wurtzite AlN (No. 186), Hf dopant on an Al site paired with a Sc dopant on an Al site, charge 0, spin 1/2, about C1 symmetry, nucleus: Al with 4 N at 1.86 to 1.92 Å, 3.05 Å from the atom with the most spin; r2SCAN on HSE06 geometries (remark: the isotropic part lacks core polarization); isotropic component of the aluminum-27 hyperfine interaction -1.91 MHz; axial part b of the aluminum-27 hyperfine interaction (A∥ = A<sub>iso</sub> + 2b) 4.96 MHz
α-Al<sub>2</sub>O<sub>3</sub> (No. 167), Co dopant on an Al site, charge +1, spin 1/2, about C3 symmetry, nucleus: Al with 6 O at 1.83 to 2.01 Å, 2.64 Å from the atom with the most spin; r2SCAN on HSE06 geometries (remark: the isotropic part lacks core polarization); isotropic component of the aluminum-27 hyperfine interaction 7.12 MHz; axial part b of the aluminum-27 hyperfine interaction (A∥ = A<sub>iso</sub> + 2b) 1.46 MHz